Simulation summary

| compound | symmetry | case | method | remark | result |
|---|---|---|---|---|---|
| Si | - | pair made of substitutional Pt and interstitial Li, in the q = +1 charge state | DFT-r2SCAN | such values missed their lab check; the ground state's spin is unsure; one k-point can split like atoms by about 0.3 eV; the frozen core may make Si's shifts 10 to 20% too large | initial-state contribution to the Si 2p XPS binding-energy shift from the pristine crystal, averaged over 3 atoms 2.2 Å from the defect centre 0.63 eV; initial-state contribution to the Si 2p XPS binding-energy shift from the pristine crystal, averaged over 3 atoms 3.1 Å from the defect centre 0.34 eV; initial-state Si 2p BE shift vs. pristine bulk (one atom at 3.6 Å from the defect center, lower-valued of 2 distinct environments there) -0.38 eV; silicon 2p initial-state chemical shift in binding energy, referenced to the perfect lattice and averaged over the 3 atoms in the higher-valued of 2 distinct sets lying 3.6 Å from the centre of the defect 0.39 eV; initial-state contribution to the Si 2p XPS binding-energy shift from the pristine crystal, averaged over 3 atoms 4.0 Å from the defect centre 0.32 eV; initial-state Si 2p BE shift vs. pristine bulk (one atom, 4.9 Å from defect center) 0.08 eV |
| amorphous In-Zn-O with In:Zn = 1:1 | - | O atom (neighbours Zn at 1.94 Å (which has 4 O), Zn at 2.04 Å (4 O), In at 2.17 Å (6 O), In at 2.45 Å (4 O); 3.85 Å from the defect) at an O vacancy (charge 0; the missing O was bonded to 1 In and 2 Zn; nearest metals Zn at 1.7 Å, In at 1.8 Å, Zn at 2.3 Å, Zn at 3.4 Å and Zn at 3.5 Å), 1 eV broadening, energies calibrated against the measured ZnO peak | r2SCAN with a full core hole | such values missed their lab check; a learned potential made the glass; the structure isn't a minimum in HSE06 | rising-edge energy at 0.25 Mb in the O K-edge absorption spectrum 531.61 eV; centroid energy of the O K-edge absorption spectrum between 528 and 548 eV 538.23 eV; E_peak of the O K-edge absorption (single peak) 533.5 eV |
| bare Ru(0001) | - | band of the W-F stretch of F bonded to Ru and W (mixed with the skeletal bend at W bonded to five F and three Ru; the lower in wavenumber of 2 such; one mode per cell) at the reacting site after the step WF6 → WF5* + F*, 1.0 nm² cell | r2SCAN+rVV10 | the product may have lower forms | average length of the bonds undergoing the stretching vibration 2.023 angstrom; Cartesian spring constant between the bonded atoms along the internuclear axis 7.6 eV/Å²; contribution of the assigned motion to the band 30 % |
| transition state of the gas-phase reaction Ti(N(CH3)2)4 + Si(NH2)4 → Ti(N(CH3)2)3(NH2) + Si(NH2)3(N(CH3)2) | - | singlet path, step 2 of 2; second reactant: a molecular model of an amino group; surface modeled: silicon nitride | ωB97X-D3(BJ) | - | distance between the Si and N atoms that become bonded in the reaction 1.80 angstrom; MBO of the Si–N bond that forms in the reaction 0.84 |
| P21/c monoclinic ZrO₂ in which S occupies 3.12% of the anion sites | - | Zr₃₂O₆₂S₂ periodic cell, no epitaxial constraint, relaxed lattice | r2SCAN+rVV10 | not checked against measurements | energy relative to the polar o-phase (Pca2_1) -43.4 meV per formula unit |
| clean Cu(111) | - | N atom (bonded to 2 C and Si, and to Cu of the surface) of intact adsorbed SiH2(NEt2)2, areal coverage of 0.67 per square nanometer | r2SCAN on r2SCAN+rVV10 geometries | - | Bader effective charge of nitrogen in the ground state -1.46 e; Bader charge of N with the core hole (hole charge included) -1.30 e; gain in QTAIM electron population of the adsorbate due to the core hole (exaggerates the charge transfer) 0.57 |
| cubic ZnS | - | Ta substitutional on Zn | DFT-r2SCAN | the spin is unsure | number of unpaired electrons in the +3 charge state 0.0; number of unpaired electrons in the +2 charge state 1; number of unpaired electrons in the +1 charge state 2; number of unpaired electrons in the 0 charge state 3; μ_Ta in the PAW sphere at defect charge state q = +2 0.65 μB; μ_Ta in the PAW sphere at defect charge state q = +1 1.25 μB |
| amorphous ZrO₂ on an amorphous Al₂O₃ substrate | - | O atom (bonded to 3 Zr at 2.01 to 2.19 Å; 2.5 Å from the defect's centre; 0.7 Å into the amorphous ZrO2 from the interface) at an O vacancy (charge 0; 1.9 Å into the amorphous ZrO2 from the interface) in a stack | PBEsol ΔSCF on HSE06 geometries | atoms' shifts narrowly missed their lab check; one small model of the interface | O 1s BE shift (reference: mean peak position inside the amorphous ZrO₂, defect absent) 0.03 eV; O 1s initial-state shift with respect to the average binding energy in the interior of the amorphous ZrO₂ without the defect 0.14 eV; final-state contribution to the O 1s core-level shift relative to the mean line inside defect-free amorphous ZrO₂ -0.11 eV |
| amorphous Ga-Zn-O with Ga:Zn = 1:1 | - | O atom (bonded to 3 Ga; 3.49 Å from the defect) at an O vacancy holding one H (charge -1; as H on metal; the missing O was bonded to 2 Ga and 1 Zn; nearest metals Ga at 1.2 Å, Ga at 1.8 Å, Zn at 2.1 Å, Ga at 3.4 Å and Ga at 3.7 Å) | HSE06 on r2SCAN geometries | such values missed their lab check; a learned potential made the glass; metals trap two of the electrons | C_Q(¹⁷O) 4.36 MHz |
| V_Ga close to the coherent Al₀.₅Ga₀.₅N/GaN(0001) heterointerface, Al₀.₅Ga₀.₅N strained to GaN | - | 1.6 Å deep in GaN from interface 2, the N-polar (0001̄) face of GaN in contact with Al₀.₅Ga₀.₅N, 4-fold N coordinated | DFT-HSE06 | one site in one model; a metastable level; the defect moves or rebonds away from this site; a broken-symmetry spin state; this method missed its lab check | energy of the +2/+1 transition level relative to the valence-band edge of GaN 0.80 eV; (+2/+1) charge transition level below the CBM of GaN 2.41 eV; energy of the +2/+1 transition level relative to the valence-band edge of Al₀.₅Ga₀.₅N 1.11 eV; (+2/+1) charge transition level below the CBM of Al₀.₅Ga₀.₅N 3.04 eV |
| cubic Y₂O₃ | - | pair made of a Ge substitutional on Y and an O-site vacancy, charge 0, spin 1/2, on the Y site with 6 O at a mean 2.28 Å, about C1 symmetry, nucleus: O with 3 Y at 2.14 to 2.23 Å, 3.0 Å from the atom with the most spin | r2SCAN on HSE06 geometries | this charge is never the stable one; in a test radical the isotropic part was over 25% off the all-electron value | ¹⁷O isotropic hyperfine coupling constant -34.4 MHz; A_dip(¹⁷O) (A∥ = A_iso + 2A_dip) -6.27 MHz |
| gaseous Sc(NHMe)3 | - | name: tris(methylamido)scandium | ωB97M-V without VV10//ωB97X-D3(BJ) | - | μ 0.42 D |
| Ga₂O₃ in the amorphous phase | - | Ga atom (neighbours O at 1.80, 1.84, 1.85 and 1.94 Å; nearest metal Ga at 2.96 Å; 2.4 Å from the defect) at interstitial H (charge +1; as a hydroxyl; nearest metals Ga at 2.3 Å, Ga at 2.4 Å, Ga at 2.4 Å, Ga at 2.5 Å and Ga at 2.9 Å) | r2SCAN ΔSCF | not checked against measurements; a learned potential made the glass; without the cell's charged background, about 0.2 eV higher per unit of positive charge | Ga 2p core-level binding energy shift relative to the Ga average in the defect-free film 0.02 eV |
| gaseous Si(NsBu2) | - | name: (di-sec-butylamido)silicon | G0W0@ωB97X-D3(BJ)//ωB97X-D3(BJ) | not checked against measurements | E_B of occupied level 1 (numbered from the HOMO, degenerate levels grouped) 6.3 eV; E_B of occupied level 2 (numbered from the HOMO, degenerate levels grouped) 9.1 eV; E_B of occupied level 3 (numbered from the HOMO, degenerate levels grouped) 9.5 eV; E_B of occupied level 4 (numbered from the HOMO, degenerate levels grouped) 10.2 eV; E_B of occupied level 5 (numbered from the HOMO, degenerate levels grouped) 11.6 eV; E_B of occupied level 6 (numbered from the HOMO, degenerate levels grouped) 11.9 eV |
| RuF₂* dissociation to RuF* + F* on the RuAl(110) surface exposing both Al and Ru | - | - | r2SCAN+rVV10//rev-vdW-DF2 | this method puts whole depositions too far uphill; the slab's lower magnetic state isn't used | ΔE_r (each adsorbed species calculated separately) -0.02 eV |
| interstitial La in amorphous MgSiO₃ | - | defect charge +3, ensemble average over cells | DD-PBE0 on r2SCAN geometries | not checked against measurements; a learned potential made the glass; a lower path may be missing | migration energy barrier to a distance of 10 Å, referenced to the lowest site 3.92 eV |
| clean Co(0001) | - | surface Co atom (bonded to 9 Co, and to S of the adsorbate; 0.1 Å above the adsorbate-free surface's top heavy atom) beside intact adsorbed thiophene, areal coverage of 1.19 per square nanometer | PBEsol ΔSCF on r2SCAN+rVV10 geometries | its lab check passed, but had no case like this; its calibration, in a metal, may not carry over; at best metastable, as a reacted form is lower; about the mean of a spin-split line | Co 2p3/2 core-level binding energy relative to E_F (calibrated against one experimental peak) 778.24 eV |
| amorphous In-Zn-O with In:Zn = 2:1 | - | O atom (neighbours Zn at 1.96 Å (which has 4 O), In at 2.16 Å (5 O), In at 2.31 Å (5 O), In at 2.38 Å (6 O); 2.37 Å from the defect) at an O vacancy (charge +2; the missing O was bonded to 4 In; nearest metals In at 2.0 Å, In at 2.1 Å, In at 2.3 Å, In at 2.6 Å and In at 3.4 Å), 1 eV broadening, energies calibrated against the measured ZnO peak | r2SCAN with half a core hole | not checked against measurements; a learned potential made the glass | O K-edge XAS peak cross-section (1st of 4 peaks) 1.02 Mb; oxygen K-edge photoabsorption cross section at peak 2 of 4 1.01 Mb; O K-edge XANES intensity at the top of peak 3 of 4 (as a cross section) 0.81 Mb; O K-edge NEXAFS peak height (absolute cross section, 4th of 4 peaks) 0.45 Mb |
| gaseous BBr(OCH3)2 | - | - | ωB97X-D3(BJ) | - | dipole moment μ 2.64 D |
| amorphous InGaZnO_x (In/Ga/Zn molar ratio 1/4/1) | - | In atom (bonded to 6 O at 2.10 to 2.25 Å), quenched structure 4, no defects | HSE06 on r2SCAN geometries | such values missed their lab check, which had only other elements; a learned potential made the glass | nuclear quadrupole interaction constant C_Q(¹¹⁵In) -63 MHz |
| amorphous In-Ga-O with In:Ga = 1:2 | - | O atom (bonded to 2 In and 2 Ga; to 1 In and 2 Ga without the defect; 3.24 Å from the defect) at an O vacancy (charge 0; the missing O was bonded to 2 In and 1 Ga; nearest metals Ga at 1.6 Å, In at 1.7 Å, In at 2.7 Å, In at 2.9 Å and Ga at 3.4 Å) | DFT-r2SCAN | not checked against measurements; a learned potential made the glass; with the core hole its sign may differ | initial-state oxygen 1s core-electron binding energy minus its mean value in the film without defects 0.55 eV; initial-state oxygen 1s core-electron binding energy minus that of the same atom without the defect 0.11 eV |
| transition state for the gas-phase abstraction reaction SiCl(CH₃)₃ + OH → SiCl(CH₂)(CH₃)₂ + H₂O | - | doublet reaction channel | ωB97X-D3(BJ) | - | bond-breaking C···H distance 1.22 angstrom; bond order (Mayer) of the C–H bond undergoing cleavage 0.65; length of the developing oxygen–hydrogen bond 1.31 angstrom; Mayer bond index for the forming O-H bond 0.39 |
| hydroxylated monoclinic HfO₂(1̄11) surface (2.3 terminal OH/nm², 2.3 bridging OH/nm²) | - | C atom (bonded to 3 H and C; one of 2 alike) of intact adsorbed acetylacetone (enol), areal coverage of 0.76 per square nanometer | r2SCAN ΔSCF on r2SCAN+rVV10 geometries | not checked against measurements; at best metastable, as a reacted form is lower; a bond of the surface opens | core-level C 1s binding-energy shift relative to C bonded to 3 H and C in gaseous Hacac, a mean over 2 such atoms -1.40 eV; initial-state part of the C 1s shift (relative to C bonded to 3 H and C in gaseous Hacac, a mean over 2 such atoms) -0.26 eV; final-state (screening) part of the C 1s shift (relative to C bonded to 3 H and C in gaseous Hacac, a mean over 2 such atoms) -1.14 eV |
| *AlCl₂I → *AlCl₂ + *I on NiAl(100) (Al-terminated) | - | - | r2SCAN+rVV10//rev-vdW-DF2 | this method puts whole depositions too far uphill | ΔE_r (each adsorbed species calculated separately) -0.13 eV |
| clean (0001) face of beta-Si₃N₄ | - | etch step PF3(g) → F (on 1 Si) + PF2 (on 1 N and 1 Si) (PF3 breaking its P-F bond), lateral cell size: 1.50 nm² | HSE06-D3(BJ)//r2SCAN+rVV10 | not checked against measurements; a barrierless path may exist; the path starts from an adduct; the saddle covers only a later part of the step; the surface is metastable, as it has a lower form | ΔE‡ relative to the adsorbed reactants 0.08 eV; energy of the transition state with respect to the infinitely separated reactants -1.67 eV |
| O₂(ads) → 2 O(ads) on the Rh(111) surface with a preadsorbed Me-amd coverage of 2.5 nm⁻² | - | 1.57 nm² cell, Me-amd: N,N'-dimethylacetamidinate | harmonic transition-state theory on rev-vdW-DF2 | this method missed its lab check on clean surfaces' barriers | log₁₀ of the forward rate constant k_f (s⁻¹) at 200 °C 12.4; log₁₀ of the forward rate constant k_f (s⁻¹) at 300 °C 12.5; log₁₀ of the forward rate constant k_f (s⁻¹) at 400 °C 12.6; log10 of the site-normalized backward rate constant in s⁻¹ at unit coverages, 300 °C -9.3 |
| a Si dangling bond (backed by two Si and one O) with P in place of the Si near the interface of HfSiO4 on Si(001) | - | 0.7 Å into the Si from interface 1, the upper (001) face of Si against HfSiO4 | HISS | one site in one model; one charge is only metastable; the same calculation in HSE06 missed its lab check | ε(0/-1) − E_VBM, Si 2.07 eV; ε(0/-2) − E_VBM, Si 1.82 eV; ε(-1/-2) − E_VBM, Si 1.56 eV |
| the reaction IrH(CO)4* → Ir(CO)4* + H* on Ir(111) precovered with 5.8 CO per nm² | - | 1.03 nm² cell | optB88-vdW//rev-vdW-DF2 | the same calculation in rev-vdW-DF2 missed its lab check on clean surfaces' barriers; the layer rearranges into a higher form than its reference, and a lower one may exist; an adsorbed state may be short-lived; it may split as it lands; only an estimate, as no saddle converged | activation energy from the adsorbed reactant 0.19 eV |
| wurtzite AlN | P63mc | Ni on Al's site, charge -2, spin 1/2, about Cs symmetry, nucleus: Al with 4 N at 1.83 to 1.91 Å, 3.1 Å from the atom with the most spin, mean of 2 alike | DD-PBE0 on HSE06 geometries | - | ²⁷Al C_Q -5.49 MHz; Voronoi spin population of the atom 0.003 electrons |
| amorphous InGaZnO_x (In/Ga/Zn molar ratio 1/3/2) | - | Zn atom (bonded to 4 O; 3.88 Å from the defect) at an O vacancy (charge 0; the missing O was bonded to 1 In, 2 Ga and 1 Zn; nearest metals In at 1.6 Å, Ga at 2.0 Å, Zn at 2.1 Å, Ga at 2.2 Å and Zn at 3.6 Å) | DFT-r2SCAN | such values missed their lab check; a learned potential made the glass | C_Q (e²qQ/h) of ⁶⁷Zn -18.8 MHz; η_Q 0.44 |
| amorphous In-Ga-Zn oxide (In:Ga:Zn = 10:1:1) | - | O atom (bonded to 4 In; 3.46 Å from the defect) at an O vacancy (charge +2; the missing O was bonded to 2 In and 1 Zn; nearest metals Zn at 1.9 Å, In at 2.2 Å, In at 2.3 Å, In at 3.2 Å and In at 3.5 Å) | HSE06 on r2SCAN geometries | such values missed their lab check; a learned potential made the glass | C_Q(¹⁷O) 1.71 MHz |
| clean Mo(110) | - | band of the antisymmetric C-H stretch of CH3 bonded to three Mo (one mode per cell) at the reacting site after the step OMe* → O* + CH3* (earlier: OMe is adsorbed alone), slab model with a cell area of 1.1 nm² | rev-vdW-DF2 | the product may have lower forms | average length of the bonds undergoing the stretching vibration 1.136 angstrom |